Calculations on a Ga atom (neighbours O at 1.87, 1.89, 1.93 and 2.01 Å; H at 1.71 Å; nearest metal Zn at 2.75 Å; 1.71 Å from the defect) at an O vacancy holding one H (charge +1; as H on metal; the missing O was bonded to 1 In, 1 Ga and 2 Zn; nearest metals Zn at 1.7 Å, Zn at 1.8 Å, Ga at 2.1 Å, In at 3.0 Å and Zn at 3.2 Å) in amorphous InGaZnO4 (cooled at 3 K/ps) with r2SCAN ΔSCF (remark: not checked against measurements; a learned potential made the glass; includes a lasting rearrangement of the glass; without the cell's charged background, about 0.2 eV higher per unit of positive charge) yield a ΔBE(Ga 2p) relative to the Ga mean in the defect-free film of 0.18 eV.
With PBEsol ΔSCF on r2SCAN geometries, we obtain for Ga-site P in beta-gallium oxide (charge +2, on the Ga site with 4 O at 1.84 to 1.87 Å, atom: Ga with 6 O at 1.90 to 2.42 Å, 3.6 Å from the defect) (remark: such values missed their lab check, which had only other elements) a Ga 2p XPS chemical shift vs. the equivalent site in the defect-free crystal of 0.76 eV and a Ga 2p XPS chemical shift vs. the mean of all gallium sites in the defect-free crystal of 0.70 eV.